DFT results

Ti-V-W-Ag compound TiV₅W₃Ag in Pmma, (001) surface plane
functional: r²SCAN
surface energy: 1.1 J/m2

BiNb7B8O32 in I-42m
functional: r²SCANh
net moment: 0.0 μB/atom

La3CBi in Pnma, (101) surface
functional: r²SCAN
work function: 2.8 eV

Ca₈Au₃Si₁₂ (calcium gold silicide) in P2, neutral calcium monovacancy (VCa)
functional: r²SCAN
change of the net moment by a vacancy: 0.00 μB

Ni-Ir-Cu compound Ni₆IrCu in Fm-3m, (331) surface plane
functional: r²SCAN
surface energy: 2.4 J/m2

BaMn₃Co₈Sn₃Sb₂ in P4/mmm
functional: r²SCAN
volume: 16 Å³/atom

SrCu₂Si (strontium copper silicide) in Cmcm, (131) surface plane
functional: r²SCAN
work function: 3.4 eV

ordered Ga₀.₈Al₀.₂N in I-4m2
functional: r²SCAN
energy of formation: -0.8 eV/atom

AgMg₄GaS₆ (silver magnesium gallium sulfide) in P3
functional: HSE06
computed least direct gap: 3.59 eV
computed band gap with spin-orbit coupling: 3.30 eV

Zr-Pt-Cd compound Zr₆PtCd in F4₁32
functional: r²SCAN
bulk modulus: 116 GPa

Y₂Th₂UO₁₀ (yttrium thorium uranium oxide) in R-3m
functional: HSE06
computed least direct gap: 3.12 eV

BaCaHfO₄ (barium calcium hafnium oxide) in Cmcm
functional: a calculation of effective masses (r²SCAN on HSE06's structure, without spin-orbit coupling)
holes' distance to the next band at their edge: 0.08 eV